Calculated properties

formula & symmetry & method & result & expt. \\
\hline
TiWB$_{2}$ & Amm2, orthorhombic & DFT (r2SCAN) & ρ 10.27 g/cm³; ΔE vs. competing phases 11 meV/atom; energy of cohesion 7.08 eV/atom; N(E$_{F}$) 0.18 per eV per atom & - \\
ordered Mg$_{0.5}$Cd$_{0.5}$GeAs$_{2}$ & I-4, tetragonal & r2SCAN+rVV10 & ρ 4.90 g/cm³; ΔE vs. competing phases 6 meV/atom; energy of cohesion 3.18 eV/atom & - \\
Zr$_{4}$N$_{3}$ & C2/m, monoclinic & DFT (r2SCAN) & ρ 6.97 g/cm³; ΔE vs. competing phases 1 meV/atom; energy of cohesion 7.01 eV/atom; N(E$_{F}$) 0.36 per eV per atom & - \\
BaCaPb & Pnma, orthorhombic & rev-vdW-DF2 & ρ 5.59 g/cm³; ΔE vs. competing phases -44 meV/atom & - \\
TlSeS & C2, monoclinic & r2SCAN+rVV10 & ρ 6.49 g/cm³; ΔE vs. competing phases 37 meV/atom; energy of cohesion 2.90 eV/atom & - \\
HgC$_{4}$H$_{10}$S$_{2}$ & C2/c, monoclinic & r2SCAN+D4 & ρ 2.94 g/cm³; ΔE vs. competing phases 59 meV/atom & - \\
BiCl$_{3}$ & R3m, rhombohedral & r2SCAN+rVV10 & ρ 4.64 g/cm³; ΔE vs. competing phases 65 meV/atom; energy of cohesion 2.79 eV/atom & BiCl3 (Pna21): density 4.75 g/cm³ (printed as specific gravity); BiCl3 (phase not stated): cohesive energy 2.47 eV per atom (heats of formation) \\
GeF$_{4}$ & I-43m, cubic & r2SCAN+rVV10 & ρ 3.37 g/cm³; energy of cohesion 4.07 eV/atom & density 3.148 g/cm³ (solid) \\
ferroelectric RbH2PO4 & Fdd2 & DFT (r2SCAN) & ρ 2.85 g/cm³; ΔE vs. competing phases -17 meV/atom; energy of cohesion 4.48 eV/atom & RbH2PO4 (tetragonal, I-42d): density 2.8 g/cm³ (single crystal, 298 K) \\
Li$_{3}$Cr$_{4}$O$_{8}$ & R-3m, rhombohedral & r2SCAN+U & ρ 4.24 g/cm³; ΔE vs. competing phases 40 meV/atom & - \\
Si & - & r2SCAN+rVV10 & ρ 2.32 g/cm³; energy of cohesion 4.82 eV/atom & density 2.33 g/cm³ (cubic, 298 K), cohesive energy 4.64 eV per atom (diamond) \\
CdAlSbTe & R3m & r2SCAN+rVV10 & ρ 5.10 g/cm³; ΔE vs. competing phases 21 meV/atom; energy of cohesion 2.95 eV/atom & - \\